With sX-LDA, we obtain for ZrTa3 (Fm-3m) (on the lattice of TiTa3) a calculated band gap of 0.00 eV. With DFT-r2SCAN, we obtain for Sr2SnZr3O9 (P4/mmm, tetragonal) a crystallographic density Dx of 5.511 g/cc, an avg. NN distance rNN of 2.243 Å, a unit-cell edge length a of 4.149 Å, a c of 12.45 Å and a Sr-site bond length averaged over the 12 nearest neighbours of 2.924 Å. Calculations on B20 cobalt monosilicide (uniaxial [111] strain of +2%, laterally clamped) with DFT-PBEsol yield a total energy per atom referenced to zero strain of 5.184 meV per atom and an applied uniaxial stress (σ > 0 for tension) of 7.705 GPa. With DFT-PBEsol, we obtain for Na3GaI4 (I4/mmm, tetragonal) a hole effective mass (harmonic mean over directions) of 0.305 m0. Calculations on SnSi2 (Imma, orthorhombic) with GFN1-xTB (tight binding) yield a V/N of 18.6 A^3/atom. With DFT-PBEsol, we obtain for Au2Sn2Te3 (P21/c, monoclinic) (lattice parameters set to Ag2Sn2Te3 values) an electronic DOS in a window of about ±0.4 eV centered on the Fermi energy of 0.235 states/eV per atom. With DFT-PBEsol, we obtain for PbZn5Se2Te4 (P3m1) (on the lattice of HgZn5Se2Te4) a hole effective mass (harmonic mean over directions) of 0.349 m0. With DFT (LDA), we obtain for In2AlP3 (Cm, monoclinic) (remark: doubtful: it includes the strain energy of another functional's geometry) a ΔHf of -0.34 eV/atom.